DFT results

Task: estimate the LDA result for antipolar orthorhombic (Pbca) HfO2 (clamped to the polar phase's (001) plane at +3% biaxial strain, in its own lowest orientation) (remark: not checked against measurements).
Answer: energy relative to the polar orthorhombic Pca2_1 film -33.8 meV per formula unit